Computed values

Calculations on the second transition state in the aqueous cleavage of the Sb-O bond of Sb(OH)2-OSb(OH)2 (a cluster model of the native oxide of a III-V compound of Sb) by F⁻ (3 further explicit waters, etchant at 1 mol/L, associative path; at this point: 2 H transfers) with B3LYP-D4/C-PCM yield an internuclear distance of the scissile Sb–O bond to the leaving group of 2.479 angstrom and a magnitude of the imaginary wavenumber of 874 cm-1.
Calculations on the first transition state in the aqueous cleavage of the Sb-O bond of Sb(OH)2-OSb(OH)2 (a cluster model of the native oxide of a III-V compound of Sb) by HF (3 further explicit waters, etchant at 1 mol/L, associative path; at this point: Sb-F forms and 2 H transfers) with B3LYP-D4/C-PCM yield an internuclear distance of the scissile Sb–O bond to the leaving group of 1.987 angstrom, a magnitude of the imaginary wavenumber of 99 cm-1, a Sb-F distance (forming bond) of 2.745 angstrom and a forming bond–leaving group bond angle of 88 deg.